Calculated properties

vdW-DF-C09 gives a HgZnTe2(100) slab (Pna2_1, No. 33) (film thickness 7.7 Å) a calculated lowest direct bandgap of 1.333 eV.
HSE06 hybrid DFT gives a substitutional Bi impurity at the Se site in Mg2SeTe (R3m, No. 160) (on 1 of 16 sublattice sites) a substitution energy of 3.4 eV.
r2SCAN meta-GGA gives a neutral C interstitial in Zr2MnPt9 (P4/mmm) (24-atom cell, from the pure elements) an E_f of 2.9 eV.
r2SCAN meta-GGA predicts that a substitutional Li impurity at the Mn site in G-phase MnAl12 (on 1 of 4 sublattice sites) has a N(E) within ~0.4 eV of E_F of 0.332 states/eV per atom.
HSE06 hybrid DFT predicts that a (110) film of TaNbSi (~9 Å thick ({112} of the parent tetragonal lattice), outermost Ta replaced by Hf) has a WF of 3.6 eV.
r2SCAN meta-GGA gives RhCo4Pt3 (C2/m, No. 12) a cell parameter a of 17.60 angstrom, a b of 2.682 angstrom, a lattice parameter c of 4.610 angstrom, a ρ_calc of 14.58 g/cc, a ⟨d_NN⟩ of 2.526 angstrom and an angle between the a and c axes of the conventional cell of 104.7 degrees.
r2SCAN meta-GGA predicts that a substitutional P impurity at the O site in SrZnO2 (R-3m, No. 166) (on 1 of 14 sublattice sites) has a cell parameter a of 3.849 angstrom, a lattice parameter c of 18.31 angstrom, an average distance from the dopant atom to the nearest neighboring atom of 2.083 angstrom and a volumetric strain based on volume per atom of 3.628 %.
BEEF-vdW predicts that PtCo2Cu2Al5 (C2/m) has a V/N of 14 Å³ per atom.
r2SCAN meta-GGA gives a neutral H vacancy (site 1 of 2) in HfTeH2 (R3m, No. 160) (64-atom supercell) a calculated largest gap near E_F of 0.795 eV and a calculated energy gap between occupied and unoccupied states of 0.000 eV.
rev-vdW-DF2 predicts that a sheet of rhombohedral CrCl3 (thickness of 2 layers) has an orientationally averaged effective hole mass (harmonic average) of 2.789 m₀ and a highest spin moment of any atom of 2.843 μB.
r2SCAN+D3(BJ) gives a neutral C-on-N antisite (site 5 of 5) in Ti5NbCN5 (P3m1, No. 156) (48-atom supercell) a N(E) within ~0.4 eV of E_F of 0.346 states/eV per atom.
DFT-LDA predicts that a neutral F vacancy (site 4 of 4) in GaF3 (Cmcm, No. 63) (24-atom supercell) has a net spin magnetisation per cell of 0.959 μB and a highest spin moment of any atom of 0.262 μB.
HISS gives a ZrNi5Al4(110) slab (P4/mmm, No. 123) (film thickness 6.1 Å) a WF of 4.5 eV.
r2SCAN+rVV10 gives As substituting for Si in Sc2Fe3Si (P63/mmc) (1 in 6) a N(E) within ~0.4 eV of E_F of 0.687 states/eV per atom, a spin polarization near the Fermi level of -37.91 %, a net spin magnetisation per cell of 30.92 μB and a highest spin moment of any atom of 2.380 μB.
GGA-PBEsol predicts that a neutral interstitial H atom in MgFeCr4O8 (Imm2, No. 44) (28-atom supercell) has a N(E) within ~0.4 eV of E_F of 0.226 states/eV per atom, a spin polarization near the Fermi level of -93.44 %, a net spin magnetisation per cell of 7 μB and a highest spin moment of any atom of 3.089 μB.
HSE06 hybrid DFT gives a (110) film of Sc3Ru2Co (approximately 9 Å thick, {110} in cubic notation, with magnesium replacing the outermost cobalt) a calculated band gap of 0.0 eV.